First-principles data

Compound & Space group & Method & Result \\
\hline
rhombohedral PdCu & #166 & r2SCAN & Drude plasma frequency 6.66 eV; rms electron group velocity at EF 7.03 ×10⁵ m/s; ρ0λ product 8.51 ×10⁻¹⁶ Ω m²; minimum plasma frequency 5.95 eV; max. plasma freq. 6.99 eV; product of resistivity and electron mean free path along the most favourable axis 7.31 ×10⁻¹⁶ Ω m² \\
tetragonal CoPdZn2 & #123 & r2SCAN & Drude plasma frequency 5.98 eV; rms electron group velocity at EF 7.89 ×10⁵ m/s; ρ0λ product 12.1 ×10⁻¹⁶ Ω m²; minimum plasma frequency 5.64 eV; max. plasma freq. 6.59 eV; product of resistivity and electron mean free path along the most favourable axis 11.5 ×10⁻¹⁶ Ω m² \\
orthorhombic Sc6Ni2Pt & #71 & r2SCAN & Drude plasma frequency 1.65 eV; rms electron group velocity at EF 1.42 ×10⁵ m/s; ρ0λ product 28.8 ×10⁻¹⁶ Ω m²; minimum plasma frequency 1.41 eV; max. plasma freq. 1.77 eV; product of resistivity and electron mean free path along the most favourable axis 25.5 ×10⁻¹⁶ Ω m² \\
orthorhombic Sc5Ti & #65 & r2SCAN & Drude plasma frequency 2.01 eV; rms electron group velocity at EF 2.00 ×10⁵ m/s; ρ0λ product 27.2 ×10⁻¹⁶ Ω m²; minimum plasma frequency 1.76 eV; max. plasma freq. 2.13 eV; product of resistivity and electron mean free path along the most favourable axis 24.3 ×10⁻¹⁶ Ω m² \\
Pd2Sn & P63/mmc & r2SCAN & Drude plasma frequency 6.39 eV; rms electron group velocity at EF 7.86 ×10⁵ m/s; ρ0λ product 10.0 ×10⁻¹⁶ Ω m²; minimum plasma frequency 5.25 eV; max. plasma freq. 6.89 eV; product of resistivity and electron mean free path along the most favourable axis 8.92 ×10⁻¹⁶ Ω m² \\
hexagonal Nb4AlC2S & #187 & r2SCAN & Drude plasma frequency 4.50 eV; rms electron group velocity at EF 6.27 ×10⁵ m/s; ρ0λ product 15.8 ×10⁻¹⁶ Ω m²; minimum plasma frequency 1.76 eV; max. plasma freq. 5.37 eV; product of resistivity and electron mean free path along the most favourable axis 11.2 ×10⁻¹⁶ Ω m² \\
tetragonal Zr12Zn3In & #123 & r2SCAN & Drude plasma frequency 3.20 eV; rms electron group velocity at EF 3.13 ×10⁵ m/s; ρ0λ product 16.1 ×10⁻¹⁶ Ω m²; minimum plasma frequency 3.19 eV; max. plasma freq. 3.20 eV; product of resistivity and electron mean free path along the most favourable axis 15.7 ×10⁻¹⁶ Ω m² \\
BaMg2In4Ga & R-3m & r2SCAN & Drude plasma frequency 5.34 eV; rms electron group velocity at EF 8.51 ×10⁵ m/s; ρ0λ product 16.1 ×10⁻¹⁶ Ω m²; minimum plasma frequency 2.79 eV; max. plasma freq. 6.24 eV; product of resistivity and electron mean free path along the most favourable axis 12.4 ×10⁻¹⁶ Ω m² \\
tetragonal ZrPTe & #129 & r2SCAN+rVV10 & Drude plasma frequency 4.28 eV; rms electron group velocity at EF 8.50 ×10⁵ m/s; ρ0λ product 23.3 ×10⁻¹⁶ Ω m²; minimum plasma frequency 1.15 eV; max. plasma freq. 5.18 eV; product of resistivity and electron mean free path along the most favourable axis 15.9 ×10⁻¹⁶ Ω m² \\
tetragonal PaCuGeO & #129 & r2SCAN & Drude plasma frequency 1.30 eV; rms electron group velocity at EF 2.15 ×10⁵ m/s; ρ0λ product 66.7 ×10⁻¹⁶ Ω m²; minimum plasma frequency 0.87 eV; max. plasma freq. 1.47 eV; product of resistivity and electron mean free path along the most favourable axis 53.1 ×10⁻¹⁶ Ω m² \\
tetragonal CrRh5Ir2 & #139 & r2SCAN & Drude plasma frequency 7.11 eV; rms electron group velocity at EF 5.25 ×10⁵ m/s; ρ0λ product 5.56 ×10⁻¹⁶ Ω m²; minimum plasma frequency 6.57 eV; max. plasma freq. 7.36 eV; product of resistivity and electron mean free path along the most favourable axis 5.25 ×10⁻¹⁶ Ω m² \\
tetragonal Y2NiIr4Ga3 & #115 & r2SCAN & Drude plasma frequency 3.33 eV; rms electron group velocity at EF 3.76 ×10⁵ m/s; ρ0λ product 18.1 ×10⁻¹⁶ Ω m²; minimum plasma frequency 2.02 eV; max. plasma freq. 3.83 eV; product of resistivity and electron mean free path along the most favourable axis 14.2 ×10⁻¹⁶ Ω m² \\
inverse Heusler Mn2NiGa & #216 & r2SCAN & Drude plasma frequency 4.29 eV; rms electron group velocity at EF 4.31 ×10⁵ m/s; ρ0λ product 12.0 ×10⁻¹⁶ Ω m²; current spin polarisation P -25 % \\
monoclinic Ca6AgIn5 & #10 & r2SCAN & Drude plasma frequency 5.01 eV; rms electron group velocity at EF 7.11 ×10⁵ m/s; ρ0λ product 15.1 ×10⁻¹⁶ Ω m²; minimum plasma frequency 4.43 eV; max. plasma freq. 5.31 eV; product of resistivity and electron mean free path along the most favourable axis 13.6 ×10⁻¹⁶ Ω m² \\
orthorhombic Hf2ZrPtAu2Al3 & #38 & r2SCAN & Drude plasma frequency 2.72 eV; rms electron group velocity at EF 4.21 ×10⁵ m/s; ρ0λ product 29.2 ×10⁻¹⁶ Ω m²; minimum plasma frequency 2.16 eV; max. plasma freq. 3.42 eV; product of resistivity and electron mean free path along the most favourable axis 19.2 ×10⁻¹⁶ Ω m² \\
NbV2S & Cmcm & r2SCAN & Drude plasma frequency 3.89 eV; rms electron group velocity at EF 3.00 ×10⁵ m/s; ρ0λ product 10.5 ×10⁻¹⁶ Ω m²; minimum plasma frequency 3.61 eV; max. plasma freq. 4.36 eV; product of resistivity and electron mean free path along the most favourable axis 9.34 ×10⁻¹⁶ Ω m² \\
cubic Sc4Ir7Ga6 & #229 & r2SCAN & Drude plasma frequency 2.70 eV; rms electron group velocity at EF 3.63 ×10⁵ m/s; ρ0λ product 26.2 ×10⁻¹⁶ Ω m² \\
monoclinic La8Ga2Al & #12 & r2SCAN & Drude plasma frequency 2.27 eV; rms electron group velocity at EF 2.86 ×10⁵ m/s; ρ0λ product 29.4 ×10⁻¹⁶ Ω m²; minimum plasma frequency 1.84 eV; max. plasma freq. 2.62 eV; product of resistivity and electron mean free path along the most favourable axis 22.9 ×10⁻¹⁶ Ω m² \\
tetragonal ScAuIn2 & #123 & r2SCAN & Drude plasma frequency 5.91 eV; rms electron group velocity at EF 7.89 ×10⁵ m/s; ρ0λ product 11.6 ×10⁻¹⁶ Ω m²; minimum plasma frequency 5.58 eV; max. plasma freq. 6.07 eV; product of resistivity and electron mean free path along the most favourable axis 11.0 ×10⁻¹⁶ Ω m² \\
hexagonal Zr5Si3P & #193 & r2SCAN & Drude plasma frequency 3.04 eV; rms electron group velocity at EF 4.10 ×10⁵ m/s; ρ0λ product 22.8 ×10⁻¹⁶ Ω m²; minimum plasma frequency 2.64 eV; max. plasma freq. 3.71 eV; product of resistivity and electron mean free path along the most favourable axis 15.8 ×10⁻¹⁶ Ω m² \\
TiCu5Ga2 & P4/mmm & r2SCAN & Drude plasma frequency 4.38 eV; rms electron group velocity at EF 5.00 ×10⁵ m/s; ρ0λ product 14.9 ×10⁻¹⁶ Ω m²; minimum plasma frequency 4.23 eV; max. plasma freq. 4.66 eV; product of resistivity and electron mean free path along the most favourable axis 12.3 ×10⁻¹⁶ Ω m² \\
CaLaMg14 & P-6m2 & r2SCAN & Drude plasma frequency 3.10 eV; rms electron group velocity at EF 4.91 ×10⁵ m/s; ρ0λ product 27.7 ×10⁻¹⁶ Ω m²; minimum plasma frequency 2.27 eV; max. plasma freq. 3.45 eV; product of resistivity and electron mean free path along the most favourable axis 23.7 ×10⁻¹⁶ Ω m² \\
tetragonal Y4AgAl & #123 & r2SCAN & Drude plasma frequency 2.78 eV; rms electron group velocity at EF 3.60 ×10⁵ m/s; ρ0λ product 23.7 ×10⁻¹⁶ Ω m²; minimum plasma frequency 1.41 eV; max. plasma freq. 3.26 eV; product of resistivity and electron mean free path along the most favourable axis 17.5 ×10⁻¹⁶ Ω m² \\
monoclinic BaSr5 & #12 & r2SCAN & Drude plasma frequency 1.68 eV; rms electron group velocity at EF 3.62 ×10⁵ m/s; ρ0λ product 69.8 ×10⁻¹⁶ Ω m²; minimum plasma frequency 1.52 eV; max. plasma freq. 1.93 eV; product of resistivity and electron mean free path along the most favourable axis 52.5 ×10⁻¹⁶ Ω m² \\